First-principles data

Task: estimate the PBEsol (partly with r2SCAN force constants) + T-matrix and Boltzmann transport result for Ir on C's site in 3C-SiC (F-43m) (charge +1, no free-carrier scattering, 1e20 defects/cm³) (remark: the same calculation in r2SCAN missed its lab check on dopants that give free carriers; the defect's scattering is probably a little low; from a small supercell, whose images affect the defect strongly).
Answer: mean phonon-defect scattering rate from the force-constant change alone (2 THz) 0.14 ns⁻¹, mean phonon-defect scattering rate from the force-constant change alone (3 THz) 0.81 ns⁻¹, mean phonon-defect scattering rate from the force-constant change alone (4 THz) 3.4 ns⁻¹, mean phonon-defect scattering rate from the force-constant change alone (6 THz) 210 ns⁻¹, mean phonon-defect scattering rate from the force-constant change alone (8 THz) 130 ns⁻¹ and mean phonon-defect scattering rate from the force-constant change alone (12 THz) 81 ns⁻¹

Q: What does PBEsol (partly with r2SCAN force constants) + T-matrix and Boltzmann transport give for the point defect B$_{\mathrm{Si}}$ in c-Si (net charge -1 per defect, number density 1 x 10^20/cm^3, scattering by free charge carriers excluded) (remark: the same calculation in r2SCAN missed its lab check on dopants that give free carriers)?
A: The mean phonon-defect scattering rate from the force-constant change alone (1 THz) is 0.0075 ns⁻¹, the mean phonon-defect scattering rate from the force-constant change alone (1.5 THz) is 0.047 ns⁻¹, the mean phonon-defect scattering rate from the force-constant change alone (2 THz) is 0.20 ns⁻¹, the mean phonon-defect scattering rate from the force-constant change alone (3 THz) is 3.9 ns⁻¹, the mean phonon-defect scattering rate from the force-constant change alone (4 THz) is 32 ns⁻¹ and the mean phonon-defect scattering rate from the force-constant change alone (6 THz) is 79 ns⁻¹.

Task: estimate the r2SCAN + T-matrix and Boltzmann transport result for the point defect Mg$_{\mathrm{Ga}}$ in zincblende GaAs (F-43m, cubic) (net charge -1 per defect, number density 1 x 10^20/cm^3, scattering by free charge carriers excluded) (remark: this method missed its lab check on dopants that give free carriers; the defect's scattering is probably a little low).
Answer: mean phonon-defect scattering rate from the force-constant change alone (0.5 THz) 0.019 ns⁻¹, mean phonon-defect scattering rate from the force-constant change alone (1 THz) 0.40 ns⁻¹, mean phonon-defect scattering rate from the force-constant change alone (1.5 THz) 4.7 ns⁻¹, mean phonon-defect scattering rate from the force-constant change alone (2 THz) 49 ns⁻¹, mean phonon-defect scattering rate from the force-constant change alone (3 THz) 27 ns⁻¹ and mean phonon-defect scattering rate from the force-constant change alone (4 THz) 1.8 ns⁻¹

Q: What does r2SCAN + T-matrix and Boltzmann transport give for the point defect Te$_{\mathrm{Sb}}$ in GaSb-I (net charge +1 per defect, number density 1 x 10^20/cm^3, scattering by free charge carriers excluded) (remark: this method missed its lab check on dopants that give free carriers; the defect's scattering is probably a little low)?
A: The mean phonon-defect scattering rate from the force-constant change alone (0.5 THz) is 0.0063 ns⁻¹, the mean phonon-defect scattering rate from the force-constant change alone (1 THz) is 0.19 ns⁻¹, the mean phonon-defect scattering rate from the force-constant change alone (1.5 THz) is 3.6 ns⁻¹, the mean phonon-defect scattering rate from the force-constant change alone (2 THz) is 6.7 ns⁻¹ and the mean phonon-defect scattering rate from the force-constant change alone (3 THz) is 2.8 ns⁻¹.

Q: What does HSE06 (partly with r2SCAN force constants) + T-matrix and Boltzmann transport give for the point defect Be$_{\mathrm{Al}}$ in AlSb (F-43m, cubic) (net charge -1 per defect, number density 1 x 10^20/cm^3, scattering by free charge carriers excluded) (remark: the same calculation in r2SCAN missed its lab check on dopants that give free carriers; the defect's scattering is probably a little low)?
A: The mean phonon-defect scattering rate from the force-constant change alone (0.5 THz) is 0.0020 ns⁻¹, the mean phonon-defect scattering rate from the force-constant change alone (1 THz) is 0.053 ns⁻¹, the mean phonon-defect scattering rate from the force-constant change alone (1.5 THz) is 0.60 ns⁻¹, the mean phonon-defect scattering rate from the force-constant change alone (2 THz) is 4.9 ns⁻¹ and the mean phonon-defect scattering rate from the force-constant change alone (3 THz) is 8.0 ns⁻¹.

Task: estimate the PBEsol (partly with r2SCAN force constants) + T-matrix and Boltzmann transport result for the point defect Al$_{\mathrm{Ga}}$ in alpha-Ga$_2$O$_3$ (neutral, defect concentration 1 × 10²⁰ cm⁻³) (remark: the same calculation in r2SCAN missed its lab check).
Answer: mean phonon-defect scattering rate from the force-constant change alone (1.5 THz) 0.031 ns⁻¹, mean phonon-defect scattering rate from the force-constant change alone (2 THz) 0.14 ns⁻¹, mean phonon-defect scattering rate from the force-constant change alone (3 THz) 1.4 ns⁻¹, mean phonon-defect scattering rate from the force-constant change alone (4 THz) 6.9 ns⁻¹, mean phonon-defect scattering rate from the force-constant change alone (6 THz) 5.5 ns⁻¹ and mean phonon-defect scattering rate from the force-constant change alone (8 THz) 8.7 ns⁻¹

Q: What does PBEsol (partly with r2SCAN force constants) + T-matrix and Boltzmann transport give for the point defect H$_{\mathrm{N}}$ in wurtzite AlN (charge state 0, off-center H resembling a vacancy-interstitial pair, defect density 1e20 cm⁻³) (remark: the same calculation in r2SCAN missed its lab check)?
A: The mean phonon-defect scattering rate from the force-constant change alone (2 THz) is 1.9 ns⁻¹, the mean phonon-defect scattering rate from the force-constant change alone (3 THz) is 16 ns⁻¹, the mean phonon-defect scattering rate from the force-constant change alone (4 THz) is 110 ns⁻¹, the mean phonon-defect scattering rate from the force-constant change alone (6 THz) is 130 ns⁻¹, the mean phonon-defect scattering rate from the force-constant change alone (8 THz) is 110 ns⁻¹ and the mean phonon-defect scattering rate from the force-constant change alone (12 THz) is 110 ns⁻¹.

Task: estimate the HSE06 (partly with r2SCAN force constants) + T-matrix and Boltzmann transport result for the point defect P$_{\mathrm{O}}$ in cubic In$_2$O$_3$ (defect charge +1, P in a relaxed off-site position, scattering by free carriers excluded, 1e20 defects per cm³) (remark: the same calculation in r2SCAN missed its lab check on dopants that give free carriers; the defect's scattering is probably a little low).
Answer: mean phonon-defect scattering rate from the force-constant change alone (0.5 THz) 0.098 ns⁻¹, mean phonon-defect scattering rate from the force-constant change alone (1 THz) 1.7 ns⁻¹, mean phonon-defect scattering rate from the force-constant change alone (1.5 THz) 10 ns⁻¹, mean phonon-defect scattering rate from the force-constant change alone (2 THz) 43 ns⁻¹, mean phonon-defect scattering rate from the force-constant change alone (3 THz) 100 ns⁻¹ and mean phonon-defect scattering rate from the force-constant change alone (4 THz) 92 ns⁻¹

Task: estimate the HSE06 (partly with r2SCAN force constants) + T-matrix and Boltzmann transport result for the point defect Zr$_{\mathrm{Hf}}$ in monoclinic HfO$_2$ (P2$_1$/c, monoclinic) (neutral, defect concentration 1 × 10²⁰ cm⁻³) (remark: the same calculation in r2SCAN missed its lab check; the host's anharmonic force constants fit less well than usual).
Answer: mean phonon-defect scattering rate from the force-constant change alone (1.5 THz) 0.012 ns⁻¹, mean phonon-defect scattering rate from the force-constant change alone (2 THz) 0.036 ns⁻¹, mean phonon-defect scattering rate from the force-constant change alone (3 THz) 0.25 ns⁻¹, mean phonon-defect scattering rate from the force-constant change alone (4 THz) 0.66 ns⁻¹, mean phonon-defect scattering rate from the force-constant change alone (6 THz) 0.57 ns⁻¹ and mean phonon-defect scattering rate from the force-constant change alone (8 THz) 3.6 ns⁻¹

Task: estimate the HSE06 (partly with r2SCAN force constants) + T-matrix and Boltzmann transport result for the point defect Co$_{\mathrm{B}}$ in zincblende BP (q = +1, 1 unpaired spin, defect density 1e20 cm⁻³, without phonon-carrier scattering) (remark: the same calculation in r2SCAN missed its lab check on dopants that give free carriers; leaves out scattering by the defect's spin or reorientation; rough, as its spin state depends on the k-points).
Answer: mean phonon-defect scattering rate from the force-constant change alone (1.5 THz) 2.1 ns⁻¹, mean phonon-defect scattering rate from the force-constant change alone (2 THz) 8.8 ns⁻¹, mean phonon-defect scattering rate from the force-constant change alone (3 THz) 150 ns⁻¹, mean phonon-defect scattering rate from the force-constant change alone (4 THz) 540 ns⁻¹, mean phonon-defect scattering rate from the force-constant change alone (6 THz) 130 ns⁻¹ and mean phonon-defect scattering rate from the force-constant change alone (8 THz) 160 ns⁻¹

Q: What does r2SCAN + T-matrix and Boltzmann transport give for the point defect La$_{\mathrm{In}}$ in ZnInGaO$_4$ (R3m, rhombohedral) (ordered structure, neutral charge state, defect concentration 1×10²⁰ cm⁻³) (remark: this method missed its lab check; the real, disordered material conducts heat much less well)?
A: The mean phonon-defect scattering rate from the force-constant change alone (0.5 THz) is 0.0075 ns⁻¹, the mean phonon-defect scattering rate from the force-constant change alone (1 THz) is 0.13 ns⁻¹, the mean phonon-defect scattering rate from the force-constant change alone (1.5 THz) is 3.3 ns⁻¹, the mean phonon-defect scattering rate from the force-constant change alone (2 THz) is 8.9 ns⁻¹, the mean phonon-defect scattering rate from the force-constant change alone (3 THz) is 23 ns⁻¹ and the mean phonon-defect scattering rate from the force-constant change alone (4 THz) is 38 ns⁻¹.

Task: estimate the HSE06 (partly with r2SCAN force constants) + T-matrix and Boltzmann transport result for the point defect Fe$_{\mathrm{In}}$ in zincblende InAs (F-43m, cubic) (neutral defect with 5 unpaired electrons, concentration 1 × 10²⁰ cm⁻³) (remark: the same calculation in r2SCAN missed its lab check; leaves out scattering by the defect's spin or reorientation).
Answer: mean phonon-defect scattering rate from the force-constant change alone (0.5 THz) 0.041 ns⁻¹, mean phonon-defect scattering rate from the force-constant change alone (1 THz) 0.98 ns⁻¹, mean phonon-defect scattering rate from the force-constant change alone (1.5 THz) 8.1 ns⁻¹ and mean phonon-defect scattering rate from the force-constant change alone (2 THz) 36 ns⁻¹

Q: What does HSE06 (partly with r2SCAN force constants) + T-matrix and Boltzmann transport give for the point defect Cd$_{\mathrm{Ge}}$ in diamond-cubic Ge (Fd-3m, cubic) (net charge -2 per defect, number density 1 x 10^20/cm^3, scattering by free charge carriers excluded) (remark: the same calculation in r2SCAN missed its lab check on dopants that give free carriers)?
A: The mean phonon-defect scattering rate from the force-constant change alone (0.5 THz) is 0.048 ns⁻¹, the mean phonon-defect scattering rate from the force-constant change alone (1 THz) is 0.92 ns⁻¹, the mean phonon-defect scattering rate from the force-constant change alone (1.5 THz) is 10 ns⁻¹, the mean phonon-defect scattering rate from the force-constant change alone (2 THz) is 140 ns⁻¹, the mean phonon-defect scattering rate from the force-constant change alone (3 THz) is 59 ns⁻¹ and the mean phonon-defect scattering rate from the force-constant change alone (4 THz) is 12 ns⁻¹.

Task: estimate the HSE06 (partly with r2SCAN force constants) + T-matrix and Boltzmann transport result for a vanadium-for-germanium substitution in zincblende Ge$_{0.5}$Si$_{0.5}$ (ordered configuration, -1 charge state, 2 unpaired spins, carrier scattering excluded, defect density 1e20 cm⁻³) (remark: the same calculation in r2SCAN missed its lab check on dopants that give free carriers; leaves out scattering by the defect's spin or reorientation; from a small supercell, whose images affect the defect strongly; the real, disordered material conducts heat much less well).
Answer: mean phonon-defect scattering rate from the force-constant change alone (0.5 THz) 0.034 ns⁻¹, mean phonon-defect scattering rate from the force-constant change alone (1 THz) 0.57 ns⁻¹, mean phonon-defect scattering rate from the force-constant change alone (1.5 THz) 3.5 ns⁻¹, mean phonon-defect scattering rate from the force-constant change alone (2 THz) 17 ns⁻¹, mean phonon-defect scattering rate from the force-constant change alone (3 THz) 130 ns⁻¹ and mean phonon-defect scattering rate from the force-constant change alone (4 THz) 63 ns⁻¹

Task: estimate the HSE06 (partly with r2SCAN force constants) + T-matrix and Boltzmann transport result for Ge on B's site in cubic BAs (F-43m) (charge +1, no free-carrier scattering, 1e20 defects/cm³) (remark: the same calculation in r2SCAN missed its lab check on dopants that give free carriers; from a small supercell, whose images affect the defect strongly).
Answer: mean phonon-defect scattering rate from the force-constant change alone (1.5 THz) 0.049 ns⁻¹, mean phonon-defect scattering rate from the force-constant change alone (2 THz) 0.17 ns⁻¹, mean phonon-defect scattering rate from the force-constant change alone (3 THz) 1.3 ns⁻¹, mean phonon-defect scattering rate from the force-constant change alone (4 THz) 14 ns⁻¹, mean phonon-defect scattering rate from the force-constant change alone (6 THz) 42 ns⁻¹ and mean phonon-defect scattering rate from the force-constant change alone (8 THz) 14 ns⁻¹

Q: What does PBEsol (partly with r2SCAN force constants) + T-matrix and Boltzmann transport give for the point defect Si$_{\mathrm{i}}$ in zincblende AlP (net charge +2 per defect, number density 1 x 10^20/cm^3, scattering by free charge carriers excluded) (remark: the same calculation in r2SCAN missed its lab check on dopants that give free carriers; the defect's scattering is probably a little low)?
A: The mean phonon-defect scattering rate from the force-constant change alone (1 THz) is 0.39 ns⁻¹, the mean phonon-defect scattering rate from the force-constant change alone (1.5 THz) is 4.0 ns⁻¹, the mean phonon-defect scattering rate from the force-constant change alone (2 THz) is 87 ns⁻¹, the mean phonon-defect scattering rate from the force-constant change alone (3 THz) is 98 ns⁻¹, the mean phonon-defect scattering rate from the force-constant change alone (4 THz) is 110 ns⁻¹ and the mean phonon-defect scattering rate from the force-constant change alone (6 THz) is 98 ns⁻¹.

Task: estimate the HSE06 (partly with r2SCAN force constants) + T-matrix and Boltzmann transport result for the point defect Ti$_{\mathrm{Ga}}$ in hexagonal GaN (net charge +1 per defect, number density 1 x 10^20/cm^3, scattering by free charge carriers excluded) (remark: the same calculation in r2SCAN missed its lab check on dopants that give free carriers; the defect's scattering is probably a little low; from a small supercell, whose images affect the defect strongly).
Answer: mean phonon-defect scattering rate from the force-constant change alone (1 THz) 0.022 ns⁻¹, mean phonon-defect scattering rate from the force-constant change alone (1.5 THz) 0.11 ns⁻¹, mean phonon-defect scattering rate from the force-constant change alone (2 THz) 0.32 ns⁻¹, mean phonon-defect scattering rate from the force-constant change alone (3 THz) 1.4 ns⁻¹, mean phonon-defect scattering rate from the force-constant change alone (4 THz) 3.5 ns⁻¹ and mean phonon-defect scattering rate from the force-constant change alone (6 THz) 12 ns⁻¹

Task: estimate the r2SCAN + T-matrix and Boltzmann transport result for the point defect F$_{\mathrm{N}}$ in cubic BN (neutral, defect concentration 1 × 10²⁰ cm⁻³) (remark: this method missed its lab check; rough, as a distortion around the defect is nearly unstable).
Answer: mean phonon-defect scattering rate from the force-constant change alone (3 THz) 1.6 ns⁻¹, mean phonon-defect scattering rate from the force-constant change alone (4 THz) 9.1 ns⁻¹, mean phonon-defect scattering rate from the force-constant change alone (6 THz) 530 ns⁻¹, mean phonon-defect scattering rate from the force-constant change alone (8 THz) 93 ns⁻¹, mean phonon-defect scattering rate from the force-constant change alone (12 THz) 73 ns⁻¹ and mean phonon-defect scattering rate from the force-constant change alone (16 THz) 140 ns⁻¹

Task: estimate the r2SCAN + T-matrix and Boltzmann transport result for the point defect N$_{\mathrm{O}}$ in alpha-Al$_2$O$_3$ (charge state q = 0, spin S = 1/2, defect density 1×10²⁰ cm⁻³) (remark: this method missed its lab check; leaves out scattering by the defect's spin or reorientation).
Answer: mean phonon-defect scattering rate from the force-constant change alone (2 THz) 0.034 ns⁻¹, mean phonon-defect scattering rate from the force-constant change alone (3 THz) 0.20 ns⁻¹, mean phonon-defect scattering rate from the force-constant change alone (4 THz) 0.75 ns⁻¹, mean phonon-defect scattering rate from the force-constant change alone (6 THz) 6.3 ns⁻¹, mean phonon-defect scattering rate from the force-constant change alone (8 THz) 23 ns⁻¹ and mean phonon-defect scattering rate from the force-constant change alone (12 THz) 52 ns⁻¹

Q: What does r2SCAN + T-matrix and Boltzmann transport give for the point defect Co$_{\mathrm{i}}$ in C (Fd-3m, cubic) (net charge -1 per defect, number density 1 x 10^20/cm^3, scattering by free charge carriers excluded) (remark: this method missed its lab check on dopants that give free carriers)?
A: The mean phonon-defect scattering rate from the force-constant change alone (4 THz) is 3.2 ns⁻¹, the mean phonon-defect scattering rate from the force-constant change alone (6 THz) is 25 ns⁻¹, the mean phonon-defect scattering rate from the force-constant change alone (8 THz) is 150 ns⁻¹, the mean phonon-defect scattering rate from the force-constant change alone (12 THz) is 280 ns⁻¹, the mean phonon-defect scattering rate from the force-constant change alone (16 THz) is 240 ns⁻¹ and the mean phonon-defect scattering rate from the force-constant change alone (24 THz) is 180 ns⁻¹.

Q: What does HSE06 (partly with r2SCAN force constants) + T-matrix and Boltzmann transport give for interstitial H in wurtzite ZnO (P63mc) (charge +1, no free-carrier scattering, 1e20 defects/cm³) (remark: the same calculation in r2SCAN missed its lab check on dopants that give free carriers; the defect's scattering is probably a little low; the longest shear waves are probably too slow; rough, as an atom is too loosely held to be harmonic)?
A: The mean phonon-defect scattering rate from the force-constant change alone (0.5 THz) is 0.17 ns⁻¹ and the mean phonon-defect scattering rate from the force-constant change alone (1 THz) is 3.7 ns⁻¹.

Task: estimate the r2SCAN + T-matrix and Boltzmann transport result for the point defect S$_{\mathrm{O}}$ in wurtzite BeO (neutral, defect concentration 1 × 10²⁰ cm⁻³) (remark: this method missed its lab check).
Answer: mean phonon-defect scattering rate from the force-constant change alone (3 THz) 0.15 ns⁻¹, mean phonon-defect scattering rate from the force-constant change alone (4 THz) 0.57 ns⁻¹, mean phonon-defect scattering rate from the force-constant change alone (6 THz) 4.1 ns⁻¹, mean phonon-defect scattering rate from the force-constant change alone (8 THz) 17 ns⁻¹, mean phonon-defect scattering rate from the force-constant change alone (12 THz) 59 ns⁻¹ and mean phonon-defect scattering rate from the force-constant change alone (16 THz) 49 ns⁻¹

Q: What does PBEsol (partly with r2SCAN force constants) + T-matrix and Boltzmann transport give for the point defect C$_{\mathrm{P}}$ in zincblende GaP (net charge -1 per defect, number density 1 x 10^20/cm^3, scattering by free charge carriers excluded) (remark: the same calculation in r2SCAN missed its lab check on dopants that give free carriers; the defect's scattering is probably a little low)?
A: The mean phonon-defect scattering rate from the force-constant change alone (0.5 THz) is 0.0013 ns⁻¹, the mean phonon-defect scattering rate from the force-constant change alone (1 THz) is 0.035 ns⁻¹, the mean phonon-defect scattering rate from the force-constant change alone (1.5 THz) is 0.31 ns⁻¹, the mean phonon-defect scattering rate from the force-constant change alone (2 THz) is 2.4 ns⁻¹ and the mean phonon-defect scattering rate from the force-constant change alone (3 THz) is 40 ns⁻¹.

Task: estimate the PBEsol (partly with r2SCAN force constants) + T-matrix and Boltzmann transport result for interstitial Fe in zinc-blende AlAs (F-43m) (neutral, 2 unpaired electrons, 1e20 defects/cm³) (remark: the same calculation in r2SCAN missed its lab check; leaves out scattering by the defect's spin or reorientation).
Answer: mean phonon-defect scattering rate from the force-constant change alone (0.5 THz) 0.016 ns⁻¹, mean phonon-defect scattering rate from the force-constant change alone (1 THz) 0.30 ns⁻¹, mean phonon-defect scattering rate from the force-constant change alone (1.5 THz) 2.0 ns⁻¹, mean phonon-defect scattering rate from the force-constant change alone (2 THz) 11 ns⁻¹, mean phonon-defect scattering rate from the force-constant change alone (3 THz) 30 ns⁻¹ and mean phonon-defect scattering rate from the force-constant change alone (4 THz) 38 ns⁻¹

Task: estimate the PBEsol (partly with r2SCAN force constants) + T-matrix and Boltzmann transport result for Ni on Mg's site in MgO (Fm-3m) (neutral, 2 unpaired electrons, 1e20 defects/cm³) (remark: the same calculation in r2SCAN missed its lab check; leaves out scattering by the defect's spin or reorientation).
Answer: mean phonon-defect scattering rate from the force-constant change alone (2 THz) 0.024 ns⁻¹, mean phonon-defect scattering rate from the force-constant change alone (3 THz) 0.12 ns⁻¹, mean phonon-defect scattering rate from the force-constant change alone (4 THz) 0.40 ns⁻¹, mean phonon-defect scattering rate from the force-constant change alone (6 THz) 2.2 ns⁻¹, mean phonon-defect scattering rate from the force-constant change alone (8 THz) 13 ns⁻¹ and mean phonon-defect scattering rate from the force-constant change alone (12 THz) 26 ns⁻¹

Task: estimate the r2SCAN + T-matrix and Boltzmann transport result for the point defect Se$_{\mathrm{N}}$ in beta-Si$_3$N$_4$ (N 2c site on the threefold axis, +1 charge state, free-carrier scattering neglected, defect concentration 1 × 10²⁰ cm⁻³) (remark: this method missed its lab check on dopants that give free carriers; the defect's scattering is probably a little low; this method makes the pure crystal's conductivity far too high).
Answer: mean phonon-defect scattering rate from the force-constant change alone (2 THz) 0.22 ns⁻¹, mean phonon-defect scattering rate from the force-constant change alone (3 THz) 2.5 ns⁻¹, mean phonon-defect scattering rate from the force-constant change alone (4 THz) 5.1 ns⁻¹, mean phonon-defect scattering rate from the force-constant change alone (6 THz) 130 ns⁻¹, mean phonon-defect scattering rate from the force-constant change alone (8 THz) 120 ns⁻¹ and mean phonon-defect scattering rate from the force-constant change alone (12 THz) 92 ns⁻¹